Calculated properties

TiMo₃S₄Te₄ in P3m1, +1% [112̄0] uniaxial strain, lateral dimensions fixed by rVV10 => lowest Γ-point phonon frequency excluding acoustic modes (imaginary reported as negative) 13.63 cm^-1
NbNi3 in Pm-3m by optPBE-vdW => lowest Γ-point phonon frequency excluding acoustic modes (imaginary reported as negative) 153.7 cm^-1
ordered In₀.₇₅Ga₀.₂₅N in Pm by GFN1-xTB (tight binding) => lowest Γ-point phonon frequency excluding acoustic modes (imaginary reported as negative) 67.47 cm^-1
Rh-Pt compound RhPt₅ in C2/m, uniaxial strain ε = +1.2% along [100] by DFT-r2SCAN => lowest Γ-point phonon frequency excluding acoustic modes (imaginary reported as negative) 81.99 cm^-1